First-principles data

transition-state theory on PBEsol with r²SCAN+rVV10's prefactor gives an isolated Sb adatom at the A step of stepped Zn(0001) (square microfacet) (remark: the same calculation in r2SCAN+rVV10 missed its lab check on barriers; only a scale, as the barrier is under 3 kT) a hop frequency per pathway on the terrace at 250 °C of 1.2e+11 s⁻¹ and a hop frequency per pathway on the terrace at 400 °C of 2.3e+11 s⁻¹.

ωB97M-V/C-PCM//B3LYP-D4 gives the aqueous-phase hydrolysis of the Si-O linkage by water in the Si(OH)F2-OSiH3 cluster representing SiO2 (associative route in pure H₂O, 2 explicit waters in addition to the reactants) (remark: this method missed its lab check) a Gibbs energy ΔG of the post-reactive complex relative to the reactants at infinite separation (25 °C) of 19.0 kJ mol⁻¹.